DFT results

[r²SCAN] PdLu₂Si₃ (Pmma): average Pd 3d5/2 screening shift = 0.78 eV